| crystal | case | method | remark | Δz_frag at t = 111.06 fs [angstrom] | Δz_frag at t = 135.06 fs [angstrom] | Δz_frag at t = 168.06 fs [angstrom] | Δz_frag at t = 216.06 fs [angstrom] | Δz_frag at t = 274.77 fs [angstrom] | Δz_frag at t = 334.42 fs [angstrom] |
|---|---|---|---|---|---|---|---|---|---|
| initially bare monoclinic HfO2(-111), then modified (O replaced by S: 5.3 per nm²) | recoil ejection of HfS from the surface, kick along the outward normal to the group HfS as a whole with ligands that it shared with its neighbours, which has 3 Hf-O, 2 Hf-S and 1 S-Hf bonds to the surface and whose Hf lies 1.44 Å below the highest atom, 1.31 nm² cell at 0 K, one trajectory after a recoil of 19.02 eV, the departing fragment being the kicked atoms with any ligands that hung on them, less any that have broken away | r²SCAN molecular dynamics | may be off, as the trajectory didn't conserve energy well | 3.54 | 4.03 | 4.53 | 5.00 | 5.53 | 6.02 |